Task: estimate the HSEsol result for In2PBi in I-42d.
Answer: volume 30 Å³/atom